Simulation summary

We ran r²SCAN ΔSCF on r²SCAN+rVV10 geometries on a Cl atom (bonded to 2 Ga of the surface; one of 2 alike) of reacted SiCl4 (split into Cl2Si (on O) and 2 × Cl (on Ga)) on beta-Ga<sub>2</sub>O<sub>3</sub> (010) (clean surface) (θ = 0.73 nm⁻²) (remark: its lab check passed, but had no case like this; the surface is metastable, as it has a lower form; other products may be lower) and found that its Cl 2p3/2 binding energy (referenced to the vacuum level of the adsorbate-free surface, calibrated to one measured line) is 205.41 eV. We ran RPBE//rev-vdW-DF2 on AlH(CH3) adsorbed on Al-terminated γ-TiAl(110) precovered with 7.3 Br per nm² (1.37 nm² cell) (remark: the same calculation in rev-vdW-DF2 missed its lab check on clean surfaces; the surface itself rearranges; the layer rearranges into a lower form than its reference; an adsorbed state may be short-lived; the layer has a lower arrangement that the search missed; may include a further rebuilding of the surface) and found that its formation energy with respect to solid Al and gas-phase CH<sub>4</sub> is 0.57 eV and its ΔE<sub>ads</sub> relative to the clean surface (positive = weaker adsorption) is 0.55 eV. We ran optB88-vdW on rev-vdW-DF2 geometries on an ordered monolayer of the carboxylic acid C5H10O2 (R-COOH → RCOO* + ½ H2, R = butyl) on clean (001) surface of tetragonal, β-Mo<sub>2</sub>N-structured W<sub>2</sub>N (molecular coverage 5.46 nm⁻², 1 per periodic cell) (remark: not checked against measurements; the uncoated surface has a lower, rebuilt form) and found that its reaction energy per molecule relative to the uncoated surface and gas-phase molecules (negative = favorable) is -3.34 eV. We ran r²SCAN+rVV10 on polar o-HfO<sub>2</sub> co-doped on the cation sublattice with Sc (12.5%) and Mo (6.25%) (no applied stress, one quasirandom Hf<sub>26</sub>Sc<sub>4</sub>Mo<sub>2</sub>O<sub>64</sub> supercell, lowest-energy route found for polarity inversion of 32 f.u., path unconstrained) (remark: the saddle is unconfirmed) and found that its cell volume per cation at the saddle point is 33.33 Å^3 and its calculated bandgap (at the transition state) is 2.49 eV. We ran optB86b-vdW on r²SCAN geometries on Re diffusing by the vacancy mechanism in hexagonal V<sub>2</sub>AlC (space group P6<sub>3</sub>/mmc) (on the Al sublattice, in a pair with one Al vacancy) (remark: not checked against measurements; activation energies built on it missed their lab check) and found that its migration barrier within the (001) plane is 1.33 eV and its E<sub>saddle</sub>,max (solute hops) − E<sub>min</sub> (solute–vacancy pair) is 1.33 eV. When P at the Σ = 9 (114)[1-10] symmetric tilt grain boundary in bcc W (solute concentration per unit boundary area: 1.17 nm⁻²) is calculated with PBEsol (remark: the same calculation in r2SCAN missed its lab check), the E<sub>seg</sub> at the most stable site (reference: most stable site in bulk W, negative = bound) is -2.65 eV. We ran r²SCAN on r²SCAN+rVV10 geometries on a surface O atom (bonded to 3 Ru, and to Al of the adsorbate; 0.1 Å above the adsorbate-free surface's top heavy atom) beside intact adsorbed AlMeCl2 on Ru(0001) surface with a 1/4 ML p(2×2) oxygen adlayer in hcp hollow sites (θ = 0.99 nm⁻²) and found that its O Bader charge (ground state) is -1.25 e and its final-state partial charge on O from Bader analysis, including the charge of the core hole is -0.84 e. We ran r2SCAN on a Zn atom (bonded to 4 O; 3.07 Å from the defect) at interstitial H (charge -1; as H on metal; nearest metals Ga at 1.6 Å, Zn at 2.0 Å, Ga at 3.1 Å, Zn at 3.1 Å and Zn at 3.2 Å) in amorphous Ga-Zn oxide (Ga:Zn = 5:1) (remark: not checked against measurements; a learned potential made the glass; usually not the lowest form at this charge; includes a lasting rearrangement of the glass; without the cell's charged background, about 0.2 eV higher per unit of positive charge; with the core hole its sign may differ) and found that its initial-state Zn 1s core-level shift (CLS) from the mean Zn binding energy in the defect-free film is -0.03 eV and its ΔE<sub>B</sub>(Zn 1s, initial state) with respect to the same site in the defect-free cell is -0.03 eV. When Be at the C position in 4H-SiC (space group P6<sub>3</sub>mc) (4H polytype, charge +3, spin 1/2, on the quasi-cubic site of C, about C1 symmetry, nucleus: Si with 3 C at 1.85 to 1.88 Å, with the most spin) is calculated with PBEsol on HSE06 geometries, the Voronoi spin population of the atom is 0.196 electrons. We ran ωB97M-V//ωB97X-D3(BJ) on the gas-phase abstraction Ir(Me-amd)(CO)2 + Cl → Ir(CH3NC(CH3)NCH2)(CO)2 + HCl (Me-amd: N,N'-dimethylacetamidinate) (remark: this method missed its lab check on activation energies) and found that its enthalpy barrier at 298 K with respect to the free reactants on the doublet potential energy surface is -46.7 kJ/mol. We ran PBEsol on rescaled r²SCAN geometries on an interstitial P atom in cubic ZrN (space group Fm-3m) (kick-out configuration with P on the N site, in equilibrium with 1 bar P2, provided no compound precipitates) (remark: not checked against measurements) and found that its log₁₀ c<sub>eq</sub> (dissolved P atoms per host atom, T = 100 °C) is -68.7, its log₁₀ c<sub>eq</sub> (dissolved P atoms per host atom, T = 400 °C) is -40.1 and its log₁₀ c<sub>eq</sub> (dissolved P atoms per host atom, T = 800 °C) is -26.8. When an O atom (bonded to 1 Si at 1.59 Å and 1 Hf at 2.03 Å with an angle of 100°; 4.5 Å from the defect's centre; 0.8 Å into the amorphous SiO2 from the interface) at an O vacancy (charge 0; 0.4 Å into the orthorhombic Hf0.5Zr0.5O2 from the interface) in a stack of interface model of orthorhombic Hf<sub>0.5</sub>Zr<sub>0.5</sub>O<sub>2</sub>(100) on a-SiO<sub>2</sub> is calculated with HSE06 (remark: one small model of the interface; the alloy is an ordered stand-in), the O IAO charge (ground state) is -0.87 e. When the complex formed by a substitutional Sn dopant and a substitutional O dopant in cubic diamond (C) (charge -1, spin 1/2, about C1 symmetry, nucleus: Sn with 1 O at 1.84 Å and 7 C at 1.92 to 2.56 Å, part of the defect, 2.52 Å from the atom with the most spin) is calculated with r²SCAN on HSE06 geometries, the Voronoi spin population of the atom is 0.003 electrons. When an O atom (bonded to 3 In and 1 Zn; 3.63 Å from the defect) at an O vacancy (charge +2; the missing O was bonded to 3 In; nearest metals In at 2.0 Å, In at 2.3 Å, In at 2.4 Å, Ga at 3.1 Å and Ga at 3.4 Å) in amorphous In-Ga-Zn oxide (In:Ga:Zn = 3:2:1) is calculated with r2SCAN (remark: not checked against measurements; a learned potential made the glass; without the cell's charged background, about 0.2 eV higher per unit of positive charge; with the core hole its sign may differ), the initial-state O 1s core-level shift (CLS) from the mean O binding energy in the defect-free film is 0.64 eV and the ΔE<sub>B</sub>(O 1s, initial state) with respect to the same site in the defect-free cell is 0.39 eV. When the removal of one surface atom as TiF4(g) on fluorinated anatase TiO2(001), with 4.7 terminal F per nm², after replacing 4.7 O per nm² by 2 F each (1.28 nm² cell) is calculated with rev-vdW-DF2//r²SCAN+rVV10 (remark: not checked against measurements; a rebuilt layer, which a real surface needn't reach; an upper bound), the energy of removal at the most favourable site found, using surface ligands where any are needed is 3.05 eV. We ran HSE06 on a Si atom (bonded to 3 O at 1.59 to 1.89 Å and 1 Si at 2.35 Å; 3.3 Å from the defect's centre; 0.6 Å into the amorphous SiO2 from the interface) at a Si dangling bond (backed by three O) (charge +1; 1.0 Å into the amorphous SiO2 from the interface) in a stack of structural model 2 of SiO<sub>2</sub> on (111)-oriented Si (remark: one small model of the interface) and found that its Si IAO charge (ground state) is 1.40 e. When I-substituted SnO<sub>2</sub> (P42/mnm, O-site dopant fraction x = 2.08%, N_I = 1.1×10²¹ cm⁻³) (neutral dopant superlattice, lattice fixed at the undoped r2SCAN value, C<sub>s</sub> site, without SOC) is calculated with r2SCAN (remark: not checked against measurements; another form is close in energy, and other methods may prefer it), the dopant-induced VB edge shift (host-core reference) is -0.146 eV, the VBM spectral weight is 60 %, the VBM weight on I is 8.8 %, the energy shift of the bottom of the conduction band on doping, with the cores of the host atoms lined up is 0.030 eV, the Bloch spectral weight of the CB edge is 95 % and the iodine character of the conduction band edge is 2.3 %. When Ge-doped GaP (F-43m, 6.25% of Ga sites substituted, 1.5×10²¹ cm⁻³) (periodically repeated neutral dopants, lattice constants fixed at the undoped r2SCAN values) is calculated with r2SCAN (remark: the same calculation in HSE06 missed its lab check), the change in optical m* on switching on spin-orbit coupling for the pristine host in the rigid-band approximation (RBA) at the same n-type carrier density is 0.0 %. We ran r²SCAN+rVV10 on SiH2(NHtBu)2 adsorbed on bare hexagonal La2O3(0001) (intact molecule, surface coverage 0.83 nm^-2) and found that its deformation energy of the surface is 0.93 eV, its E<sub>def</sub>(adsorbate) is 2.76 eV, its interaction energy of the deformed adsorbate and surface is -5.41 eV and its nonlocal correlation contribution to the adsorption energy (dispersion) is -0.76 eV. When a bilayer of GaSe-type GaInS2 (S-In-Ga-S from the bottom) on GaSe sliding from AbbA BaaB to AbbA CbbC stacking (atomic planes listed from the bottom, A/B/C for anions, layers strained to share one in-plane unit cell) is calculated with LDA (remark: not checked against measurements; the LDA lacks long-range dispersion), the interlayer binding energy (in AbbA BaaB stacking) is 9.06 meV/Å². We ran r2SCAN on an O atom (bonded to 4 In at 2.11 to 2.25 Å) in amorphous In-Ga-O with In:Ga = 3:1 (melt-quench model no. 7, without defects) (remark: such values missed their lab check; a learned potential made the glass) and found that its ¹⁷O quadrupolar coupling constant C_Q is 3.58 MHz and its EFG asymmetry parameter η is 0.65. We ran r²SCAN+rVV10 on one triplet O2 molecule in HfO<sub>2</sub> with an amorphous structure (diffusion bottleneck in a single cell, its center 1.52 Å from the closest atom of the guest-free glass, closest contact d(O···O) = 2.11 Å) (remark: not checked against measurements; a learned potential made the glass; bonds of the glass change; the search can miss sites where the gas takes an electron or reacts; for the intact gas, which may also react with the glass; the gas only turns or shifts at the saddle; the gas is partly an ion, which semilocal DFT favours; some of the gas's spin passes to the glass; a lower path may be missing) and found that its E<sub>TS</sub> − E<sub>gas</sub> for permeation (TS: highest point of the easiest path through the glass, gas: free-gas reference state) is 3.76 eV, its migration energy E<sub>m</sub> (deepest site to the peak of the lowest-barrier path across the glass) is 2.04 eV and its zero-point energy (ZPE) correction to the energy barrier for permeation is 0.05 eV. We ran r2SCAN on TiB2 (space group P6/mmm) (AlB2-type structure, in tension along [0001], other stresses relaxed) (remark: past the first instability in r2SCAN) and found that its shortest interatomic distance d(Ti–B) at the highest stress for pairs that were neighbours before straining is 2.73 Å, its largest separation of initially neighbouring titanium and boron atoms at the highest stress reached is 2.73 Å, its smallest boron–boron separation at maximum stress between atoms that were neighbours at zero strain is 1.71 Å and its length of the longest original B–B bond at the stress maximum is 1.71 Å. When the reaction Cu(acac)2* → Cu(CH3C(O)CHC(CH2)O)(acac)* + H* on Al-terminated θ-CuAl2(001) precovered with 16.4 H per nm² (1.83 nm² cell, acac: acetylacetonate) is calculated with harmonic transition-state theory on rev-vdW-DF2 (remark: this method missed its lab check on clean surfaces' barriers; the surface itself rearranges; the layer rearranges into a higher form than its reference, and a lower one may exist; the barrier may be too high, as the path starts above the reactants' lowest state; may include a further rebuilding of the surface; may be too fast, as any rise to the separated fragments isn't counted), the lg(k<sub>fwd</sub>/s⁻¹) at 200 °C is -5.6, the lg(k<sub>fwd</sub>/s⁻¹) at 300 °C is -2.5 and the lg(k<sub>fwd</sub>/s⁻¹) at 400 °C is -0.3. We ran r²SCAN ΔSCF on Ca on Y's site in cubic Y2O3 (space group Ia-3) (charge -1, on the Y site with 6 O at 2.28 Å, atom: O with 3 Y at 2.21 to 2.30 Å and 1 Ca at 2.37 Å, 2.4 Å from the defect) (remark: such values missed their lab check) and found that its O 1s core-level shift relative to the perfect crystal is -0.55 eV, its O 1s initial-state CLS vs. defect-free bulk is -0.56 eV and its screening contribution to the O 1s binding-energy shift with respect to the pristine crystal is 0.01 eV. We ran r²SCAN molecular dynamics on the recoil ejection of ZrF from the surface of fluorinated (-111)-oriented surface of monoclinic-phase ZrO<sub>2</sub> with fluorine at 18.0 atoms per square nanometre (17.5 eV recoil along the outward surface normal applied to ZrF as a unit, bridging ligands included, 3 Zr-O, 3 Zr-F and 1 F-Zr surface bonds, Zr 2.30 Å beneath the topmost atom, 1.33 nm² supercell, T = 0 K, single MD trajectory, fragment taken as the kicked atoms with any ligands carried along, less any that detached) (remark: may be off, as the trajectory didn't conserve energy well) and found that its maximum restoring force on the departing fragment is 5.32 eV/Å and its vertical rise of the escaping fragment at the force maximum is 0.61 Å. We ran r²SCAN+rVV10 on r²SCAN geometries on an extra Mo atom in amorphous Y2Si2O7 (charge 0, mean over cells' lowest sites) (remark: not checked against measurements; a learned potential made the glass) and found that its solution energy with respect to elemental bulk Mo is 3.77 eV and its formation energy with μ_Mo set to the energy of an isolated Mo atom is -2.22 eV. When an ordered monolayer of the phosphonic acid C10H6F17O3P (R-PO(OH)2 → RPO3H* + ½ H2, R = 1H,1H,2H,2H-perfluorodecyl) on Ti(0001) (clean surface) (molecular coverage 2.25 nm⁻², 1 per periodic cell) is calculated with optB88-vdW on rev-vdW-DF2 geometries (remark: not checked against measurements; r2SCAN+rVV10's magnetism here may be an artefact; without spin, though the layer may be magnetic), the reaction energy per molecule relative to the uncoated surface and gas-phase molecules (negative = favorable) is -5.36 eV. When a Ga atom (neighbours O at 1.81, 1.87, 1.88 and 1.89 Å; nearest metal Ga at 2.95 Å; 4.23 Å from the defect) at an O vacancy holding one H (charge 0; as H on metal; the missing O was bonded to 3 Ga; nearest metals Ga at 1.8 Å, Ga at 2.1 Å, Ga at 2.1 Å, In at 3.2 Å and Ga at 3.4 Å) in amorphous In-Ga oxide (In:Ga = 1:5) is calculated with LAK on r²SCAN geometries (remark: not checked against measurements; a learned potential made the glass; it may ionize in a larger cell; the isotropic part lacks core polarization; this form is never the stable one in HSE06), the A<sub>iso</sub>(⁶⁹Ga) is 88.0 MHz, the smallest-magnitude principal value of the ⁶⁹Ga hyperfine tensor is 86.0 MHz, the ⁶⁹Ga hyperfine tensor eigenvalue of second-largest magnitude is 86.0 MHz and the ⁶⁹Ga hyperfine tensor eigenvalue of greatest magnitude is 93.0 MHz. When the band of the bend of OH bonded to Si (mixed with the Si-O stretch of OH bonded to Si; motion of the slab's own bonds; the higher in wavenumber of 2 such; one mode per cell) at the reacting site after the step Mg-O-H* + HfCl4 → Mg-O-HfCl3* + HCl (earlier: MgCp2 binds at O-H and loses Cp as CpH, then H2O replaces the grafted group's Cp with OH, releasing CpH) on α-cristobalite SiO2(101) with 4.9 single silanols per nm² (1.6 nm² cell) is calculated with rev-vdW-DF2 (remark: such values missed their lab check in r2SCAN+rVV10; the product may have lower forms), the harmonic vibrational wavenumber ν̃ is 949 cm^-1. When the gas-phase proton-transfer reaction MoO(OH)<sub>2</sub>Cl<sub>2</sub> + H<sub>2</sub>O → MoO(OH)<sub>3</sub>Cl + HCl is calculated with transition-state theory with Eckart tunneling on PBE0-D3(BJ)//ωB97X-D3(BJ) (remark: the same calculation in ωB97M-V missed its lab check on rates), the log10 of the high-pressure-limit rate constant (cm³ molecule⁻¹ s⁻¹) at 100 °C is -14.8, the log10 of the high-pressure-limit rate constant (cm³ molecule⁻¹ s⁻¹) at 200 °C is -14.6, the log10 of the high-pressure-limit rate constant (cm³ molecule⁻¹ s⁻¹) at 300 °C is -14.4 and the log10 of the high-pressure-limit rate constant (cm³ molecule⁻¹ s⁻¹) at 400 °C is -14.2. When the aqueous cleavage of the Si-As bond of SiH2(OH)-AsH2 (a cluster model of arsenic-doped silicon) by HF with H3O⁺ (associative mechanism, 3 additional explicit waters, preformed etchant complex at 1 mol/L) is calculated with r²SCAN-D4/SMD//B3LYP-D4 (remark: this method missed its lab check), the Gibbs free energy of the reactant complex relative to the separated reactants at 25 °C is 22.4 kJ/mol, the ΔG<sub>TS1</sub> vs. isolated reactants (Si–F bond making plus 3 H transfers, T = 25 °C) is 52.6 kJ/mol, the ΔG of the first intermediate (adduct) vs. separated reactants at 25 °C is 22.7 kJ/mol, the relative Gibbs energy of TS2 (hydrogen transfer, 25 °C, separated reactants as zero) is 50.7 kJ/mol, the relative free energy at 25 °C of the adduct formed as the second intermediate, with the sum of the isolated reactants set to zero is 26.9 kJ/mol and the G(INT3, adduct) − G(separated reactants) at 25 °C is 33.1 kJ/mol.